First-principles data

Ba<sub>2</sub>MnO<sub>3</sub> (barium manganese oxide) (P-3m1, No. 164), at a pressure of 4 GPa by PBEsol => largest single-site spin moment (m<sub>max</sub>) 4.306 Bohr magnetons
Ba<sub>3</sub>IrO<sub>6</sub> (barium iridium oxide) (C2/m, No. 12), -1.2% (010) biaxial strain by vdW-DF-cx => largest single-site spin moment (m<sub>max</sub>) 1.431 Bohr magnetons
YFe<sub>2</sub>O<sub>6</sub> (yttrium iron oxide) (P-31m, No. 162) by WC => largest single-site spin moment (m<sub>max</sub>) 1.830 Bohr magnetons
NiGeS<sub>3</sub> (P-31m, No. 162) by PBEsol+SOC => largest single-site spin moment (m<sub>max</sub>) 0.359 Bohr magnetons, largest magnitude of the atomic orbital moment μ<sub>L</sub> 0.025 Bohr magnetons
CaTiBr<sub>5</sub> (calcium titanium bromide) (C2/c, No. 15) by r2SCAN+D3(BJ) => largest single-site spin moment (m<sub>max</sub>) 0.911 Bohr magnetons
Rb<sub>2</sub>AgHoF<sub>6</sub> (rubidium silver holmium fluoride) (I4/m, No. 87), same cell size and shape as Rb<sub>2</sub>NaHoF<sub>6</sub> by PBEsol => largest single-site spin moment (m<sub>max</sub>) 3.819 Bohr magnetons
Ca<sub>2</sub>VO<sub>4</sub> (calcium vanadium oxide) (Pbam, No. 55), ferromagnetic configuration by r2SCAN+rVV10 => largest single-site spin moment (m<sub>max</sub>) 1.001 Bohr magnetons
C<sub>8</sub>H<sub>32</sub>B<sub>6</sub>CrO<sub>2</sub> (P2<sub>1</sub>/c, No. 14) by TASK (remark: not the ground state; doubtful: the run may have ended in a false, metastable or unconverged electronic or spin state) => largest single-site spin moment (m<sub>max</sub>) 2.128 Bohr magnetons
MnAl<sub>2</sub>TiO<sub>6</sub> (manganese aluminum titanium oxide) (R3, No. 146), -0.5% (0001) biaxial strain by LC-ωPBE (remark: not the ground state) => largest single-site spin moment (m<sub>max</sub>) 4.304 Bohr magnetons
intermetallic Mo<sub>3</sub>Fe (Pm-3n, No. 223) by r2SCAN => largest single-site spin moment (m<sub>max</sub>) 2.607 Bohr magnetons, Poisson's ratio from the Hill-averaged bulk and shear moduli 0.300, polycrystalline P-wave velocity 6.271 km/s, shear sound speed (polycrystalline) 3.350 km/s, Debye temperature (elastic) 454.6 K
CrAlF6 (P4/mmm), P4/mmm order with 67% unlike pairs by HISS => largest single-site spin moment (m<sub>max</sub>) 2.550 Bohr magnetons
TiHf<sub>2</sub>TaO<sub>8</sub> (titanium hafnium tantalum oxide) (C222, No. 21) by r2SCAN+D3(BJ) (remark: not the ground state) => largest single-site spin moment (m<sub>max</sub>) 0.725 Bohr magnetons
Cu<sub>2</sub>MnSiS<sub>3</sub>Se (Cm, No. 8), at a pressure of 2.5 GPa by r2SCAN => largest single-site spin moment (m<sub>max</sub>) 4.317 Bohr magnetons
Na<sub>2</sub>BiFeO<sub>4</sub> (sodium bismuth iron oxide) (P2/m, No. 10) by HSE06 => largest single-site spin moment (m<sub>max</sub>) 4.163 Bohr magnetons
CsAuMnTe<sub>2</sub> (cesium gold manganese telluride) (Cmme, No. 67), 120° spin spiral by LDA => largest single-site spin moment (m<sub>max</sub>) 4.170 Bohr magnetons, energy relative to the ferromagnetically initialized state -288.2 meV per Mn atom
C<sub>14</sub>H<sub>10</sub>Cl<sub>4</sub>FeO<sub>2</sub>S<sub>7</sub> (P-1, No. 2), at a pressure of 4 GPa by vdW-DF-cx => largest single-site spin moment (m<sub>max</sub>) 3.756 Bohr magnetons